Computed values

BEEF-vdW predicts that the (101) surface of V5Pt4Ni in P4/mmm (7.9 Å film) has a theoretical band gap of 0.00 eV. DFT (PBEsol) gives RuRh2Ga3 (1 1 0) in P4/mmm (d_slab = 8.5 Å) a work function of 4.87 eV. DFT-LDA gives the (100) surface of SrHfPt in P4/nmm (11.7 Å film) a work function of 2.51 eV. DFT (PBEsol) predicts that Sb substituting for Se (SbSe) (next to 1 Cu) in CsLa2CuSe4 in Cmcm (1 of 16 replaced) has a substitution energy of 2.99 eV.